Simulation summary

chalcopyrite CuGaS2, (001)-plane biaxial strain: -0.75%
functional: optB88-vdW+U
calculated minimum direct band gap: 1.372 eV
experimental value: unstrained CuGaS2 (I-42d): band gap 2.5 eV (77 K, direct, A transition, E parallel c, wavelength derivative reflectivity)

trigonal Ti2Sn3S7Se3 (space group P3m1)
functional: PBE0-1/3+SOC
calculated minimum direct band gap: 1.964 eV

AuCd2GaTe4 (space group I-42m)
functional: hybrid DFT (HSE06)
calculated minimum direct band gap: 0.815 eV

tetragonal Li2BaTiO4 (space group I-42m)
functional: DD-r²SCANH
calculated minimum direct band gap: 7.664 eV

rhombohedral AcRhH6 (space group R-3m), (0001)-plane biaxial strain: -3%
functional: DFT (r2SCAN)
calculated minimum direct band gap: 2.731 eV

monoclinic Pb2BiNbO6 (space group C2/m), at the lattice parameters of Ba2BiNbO6
functional: TPSSh
calculated minimum direct band gap: 2.591 eV

tetragonal B2NP (space group P-4m2), (110)-plane biaxial strain: -1.5%
functional: DFT (LDA)
calculated minimum direct band gap: 1.082 eV

rhombohedral AlBN2 (space group R3m), +1.5% axial strain in the [0001] direction
functional: N12-SX
calculated minimum direct band gap: 5.094 eV